First-principles data

| Formula | Case | Functional | Remark | ΔG‡ component at 25 °C from the electronic energy in vacuum [kJ mol⁻¹] | Implicit-solvent correction to the activation free energy at 25 °C [kJ mol⁻¹] | ZPE correction to the activation free energy at 25 °C [kJ mol⁻¹] | Thermal correction to ΔH‡ at 25 °C (ZPE not included) [kJ mol⁻¹] | Entropic barrier −TΔS‡ at 25 °C [kJ mol⁻¹] |
|---|---|---|---|---|---|---|---|---|
| cleavage of the Si–N bond by aqueous H2F3⁻ in the Si(CH2SiH3)(OH)2-NHSiH3 cluster model of SiCN | 1 M etchant, 3 more waters treated explicitly, associative channel | ωB97M-V/SMD//B3LYP-D4 | this method missed its lab check; ωB97M-V's Si-N barriers are far below those from measured etch rates | -41.6 | 9.6 | 22.5 | -5.1 | 68.2 |